Calculated properties

According to r²SCAN, LaOBr (space group P4/nmm) has a magnetic moment per atom of 0.0 μB/atom.
At the r²SCAN level, Mn2AsF (space group P-6m2) shows a magnetic moment per atom of 0.0 μB/atom.
According to HSE06, K4Rb2O3 (space group C2/m) has a calculated smallest direct gap of 3.09 eV.
According to r2SCAN+U, UAlBa2O6 (space group Fm-3m) has a mass density of 7.56 g/cm^3.
According to r²SCAN, AlAuU (space group Pnma) has a maximum magnetic moment on an individual atom of 2.59 μB, a saturation magnetization of 0.00 T, a magnitude of the spin polarization at the Fermi level of 0.0 % and an energy by which FM order is favored over the best competing order of -12 meV per magnetic atom.
According to r²SCAN, Th3Cu4Sn2 (space group P-3m1) has a modulus of rigidity (G) of 34 GPa and an E of 89 GPa.
At the r²SCAN level, Lu2NaNF4 (space group C2/c) shows a mass density of 6.71 g/cm^3, a decomposition energy (negative if stable) of 152 meV per atom and an atomization energy per atom of 5.58 eV atom⁻¹.
According to HSE06+D3, Mn4AsBr5 (space group C2/m) has a maximum magnetic moment on an individual atom of 4.45 μB, a saturation magnetization of 0.00 T and an energy by which FM order is favored over the best competing order of -69 meV per magnetic atom.
At the r²SCAN level, Eu2Li2SbAs (space group P2_1/m) shows a mass density of 5.95 g/cm^3, a decomposition energy (negative if stable) of 14 meV per atom, an atomization energy per atom of 3.30 eV atom⁻¹ and a density of states at the Fermi level of 0.12 per eV per atom.
According to r²SCAN, Ag3TlO3 (space group C2/m) has an enthalpy of formation of -0.2 eV atom⁻¹.
At the r2SCAN+U level, CdCrF4 (space group I4/mcm) shows an atomic volume of 13 Å³ per atom.
At the r²SCAN level, BeP2O6 (space group P6_222) shows a mass density of 1.32 g/cm^3, a decomposition energy (negative if stable) of 40 meV per atom and an atomization energy per atom of 5.53 eV atom⁻¹.
At the r²SCAN level, BaLiP7 (space group Ama2) shows an enthalpy of formation of -0.5 eV atom⁻¹.
According to r²SCAN, TiSrLi2O4 (space group Ama2) has an atomic volume of 12 Å³ per atom.
According to PBEsol+DMFT at 600 K with a fixed double counting, Be2Mn (space group Fd-3m) (double counting: fixed, kelvin: 600) has a spectral weight on magnetic ions normalised to the total at the poorer edge of the DMFT energy gap, assigned 0 if there is no gap or a broad band sets it of 0.0 %.
According to r2SCAN+rVV10, PtNiS2 (space group Pmmm) has a mass density of 7.80 g/cm^3 and an atomization energy per atom of 4.77 eV atom⁻¹.
At the HSE06 level, LiS·H2O (space group Immm) shows a calculated VBM–CBM gap of 3.3 eV.
According to r2SCAN+rVV10, Cu2BeSiTe4 (space group I-4) has an atomic volume of 25 Å³ per atom.
According to HSE06, Tl3BiCl6 (space group P42/m) has a calculated VBM–CBM gap of 3.5 eV.
According to r²SCAN, Au3Cs3As2 (space group R-3m) has an atomic volume of 34 Å³ per atom.
At the r²SCAN level, Pb2Ir (space group Fm-3m) shows an atomic volume of 24 Å³ per atom.
According to GGA-PBE, NiS2O7 (space group P2_1) has a mass density of 2.88 g/cm^3, a decomposition energy (negative if stable) of -42 meV per atom and an atomization energy per atom of 4.39 eV atom⁻¹.
According to r2SCAN0, Si2O6C (space group C2) has a magnetic moment per atom of 0.0 μB/atom.
According to GGA-PBE, LiHF2 (space group I-42d) has an enthalpy of formation of -2.3 eV atom⁻¹. In experiments on LiHF2 (R-3m), the formation enthalpy is -945.3 kJ/mol (298 K).